r²SCAN run on near-interfacial V_O defect containing 2 added F atoms, a-Al2O3 on a-In3GaZn2O8, 0.4 Å deep in a-In3GaZn2O8, measured from interface 1 (remark: one site in one model; shallow levels aren't counted) finished: stable defect charge from VBM to CBM of amorphous In3GaZn2O8 = 0.00 e